Na2NCl (P-6m2)
functional: DFT-r2SCAN
formation energy from the elements: -1.01 eV/atom